ZrGeTe4 [Cmc21] was studied in r2SCAN+D4, where its vacuum potential step across an isolated monolayer equals 0.00 eV.
Ta3SI7 [#156] was studied in r2SCAN+D3, where its vacuum potential step across an isolated monolayer equals 1.03 eV.
Within r2SCAN+rVV10, BeHCl [#36] is found to have a vacuum potential step across an isolated monolayer of 0.00 eV.
Within r2SCAN+rVV10, γ-aluminum oxyhydroxide [#36] is found to have a vacuum potential step across an isolated monolayer of 0.00 eV.
Within r2SCAN+rVV10, NbS2IBr [#2] is found to have a vacuum potential step across an isolated monolayer of 0.00 eV and an electron affinity χ of an isolated single layer of 4.02 eV.